Simulation summary

## decomposition of Si<sub>3</sub>H<sub>8</sub>* to SiH<sub>3</sub>SiH<sub>2</sub>SiH<sub>2</sub>* + H* over silicon-terminated NbSi<sub>2</sub>(10-12) with preadsorbed bromine (6.5 atoms/nm²), slab area 1.53 × 10⁻¹⁴ cm² per cell
r2SCAN+rVV10//rev-vdW-DF2 results
remark: not checked against measurements; the surface itself rearranges; an adsorbed state may be short-lived
reaction energy with each species adsorbed separately: -0.31 eV

## CH<sub>3</sub>OH* dissociation into CH<sub>3</sub>* and OH* on Ir(211) with 1.8 preadsorbed CH<sub>2</sub>CHCH<sub>2</sub> per nm², slab area 1.09 × 10⁻¹⁴ cm² per cell
rev-vdW-DF2 results
remark: not checked against measurements
reaction energy with each species adsorbed separately: -1.09 eV

## HCN* dissociation to CH* + N* over N-precovered (12.1 nm⁻²), Si-terminated tetragonal WSi<sub>2</sub>(112), slab area 1.24 × 10⁻¹⁴ cm² per cell
optB88-vdW//rev-vdW-DF2 results
remark: not checked against measurements; the surface itself rearranges; the layer rearranges into a lower form than its reference; the layer rearranges into a higher form than its reference, and a lower one may exist; the layer has a lower arrangement that the search missed; may include a further rebuilding of the surface
reaction energy with each species adsorbed separately: -0.61 eV

## elementary step Hf(N(CH<sub>3</sub>)<sub>2</sub>)2(NH<sub>3</sub>)* → Hf(N(CH<sub>3</sub>)<sub>2</sub>)2* + NH<sub>3</sub>* on the Hf/N-terminated HfN(100) surface
rev-vdW-DF2 results
remark: this method puts whole depositions too far uphill
reaction energy with each species adsorbed separately: -0.05 eV

## hydroxylated wurtzite ZnO(0001) with 5.6 bridging OH/nm², reaction OH* + tBuOH → OtBu* + H2O (surface group's replacement), slab model with a 1.08 nm² lateral cell
ωB97M-V//r2SCAN+rVV10 results
remark: not checked against measurements; the polar slab has an unscreened field; the product isn't quite the equation's
reaction energy after desorption of the gaseous product, relative to the separated reactants: 0.06 eV
energy of the adsorbed products relative to the separated reactants, before desorption: -1.23 eV
desorption energy of the gas-phase product: 1.29 eV

## amorphous SiCN:H dielectric whose H atomic fraction is 21% (represented by Si<sub>46</sub>N<sub>32</sub>C<sub>26</sub>H<sub>28</sub>), reaction Si-H + HBr → Si-Br + H2 of one molecule with one Si-H bond, single 1.5 Å bond chosen as typical, d(Si–H) = 1.50 Å and d(Si–C) = 1.82, 1.84, 1.88 Å at the attacked Si, leaving H coordinated to 1 Si
r2SCAN on r2SCAN+rVV10 geometries results
remark: the same calculation in r2SCAN+rVV10 missed its lab check on reaction energies; the glass is a bond-switching model; this glass's gap and easiest reactions may be those of defects
reaction energy E<sub>rxn</sub> (w.r.t. the isolated molecule and bare glass, by-product outgassed, negative if downhill): -0.17 eV

## *Al(C<sub>2</sub>H<sub>5</sub>)<sub>2</sub>F → *Al(C<sub>2</sub>H<sub>5</sub>)<sub>2</sub> + *F on NiAl(100) (Al-terminated)
rev-vdW-DF2 results
remark: this method puts whole depositions too far uphill
reaction energy with each species adsorbed separately: -0.11 eV

## bare C-type (bixbyite) Y<sub>2</sub>O<sub>3</sub>(111), etch step *OH + *OH → *O + H2O(g) (H2O forming from OH and a neighbouring OH; once the site has reacted with 2 HBr), simulation box with 1.94 nm² in-plane area
r2SCAN+rVV10 results
remark: not checked against measurements; other bonds change too; the initial surface may have a lower form
reaction energy (to the separated products, at the best site found): 3.15 eV

## Al(C2H5)2(Cp)(ads) → Al(C2H5)(Cp)(ads) + C<sub>2</sub>H<sub>5</sub>(ads) on RuAl(110) with Al/Ru termination
optB88-vdW//rev-vdW-DF2 results
remark: this method puts whole depositions too far uphill; an adsorbate's ring lies on the surface, and has nearly left its metal
reaction energy with each species adsorbed separately: -0.15 eV

## otherwise H-covered Ge(001) with a (2×1) reconstruction, reaction F* + H* → HF(g) (recombinative desorption) at the two atoms of one dimer (Ge-F and Sn-H), slab model with a 2.56 nm² lateral cell
HSE06-D3(BJ)//r2SCAN+rVV10 with a ωB97M-V cluster correction results
remark: not checked against measurements
energy change of reaction, final state = separated products: 1.43 eV
reaction energy to the adsorbed products, before desorption: 1.16 eV
desorption energy of the gas-phase product: 0.27 eV

## dissociative loss of I from Al(CH<sub>3</sub>CH(CH<sub>2</sub>)CH<sub>3</sub>)3I* to Al(CH<sub>3</sub>CH(CH<sub>2</sub>)CH<sub>3</sub>)3* + I* on Al/Cu-terminated η2-CuAl(001), with b < c < a
r2SCAN+rVV10//rev-vdW-DF2 results
remark: this method puts whole depositions too far uphill; a pose with a barely broken bond is lower
reaction energy with each species adsorbed separately: -0.33 eV

## reaction Hf(CH3O)(MeCp)2(CH3)* → Hf(MeCp)2(CH3)* + CH3O* on Si-terminated HfSi(210) (axes b < c < a)
r2SCAN+rVV10//rev-vdW-DF2 results
remark: this method puts whole depositions too far uphill
reaction energy with each species adsorbed separately: 0.01 eV

## the reaction AlH(CH3)2* → AlH(CH3)* + CH3* on Al/Ir-terminated IrAl(110) precovered with 7.8 Cl per nm², 1.02 nm² cell
rev-vdW-DF2 results
remark: this method puts whole depositions too far uphill; an adsorbed state may be short-lived; it may split as it lands; the layer rearranges into a higher form than its reference, and a lower one may exist
reaction energy with each species adsorbed separately: -0.39 eV

## pristine Ti(0001) surface, reaction Ti(NMe2)4 → Ti(NMe2)3* + NMe2* (dissociative adsorption), slab model with a 1.19 nm² lateral cell
rev-vdW-DF2//r2SCAN+rVV10 results
remark: not checked against measurements; its electronic state is in doubt; r2SCAN+rVV10's magnetism here may be an artefact
energy of reaction, from isolated reactants to product: -2.74 eV
energy of reaction from isolated reactants to product, at the best site identified: -3.09 eV

## Ge(111) with a monolayer of H (one on each outermost Ge atom), etch step (*Ge)SiH2F → *GeF + SiH2(g) (SiH2 leaving), simulation box with 1.25 nm² in-plane area
r2SCAN+rVV10 results
remark: this method missed its lab check on desorption; other bonds change too
reaction energy E<sub>rxn</sub> with the separated products as the final state: 3.84 eV

## InN (0001) surface, 2×2, In adatoms, otherwise adsorbate-free, reaction N2H4(g) → N2H3* + H* (dissociative adsorption; N2H3 goes to the In rest atom and H to the In adatom) at an adatom and the nearest rest atom (bare In and bare In), slab model with a 1.30 nm² lateral cell
rev-vdW-DF2//r2SCAN+rVV10 results
remark: not checked against measurements; its electronic state is in doubt
energy of reaction, from isolated reactants to product: -0.93 eV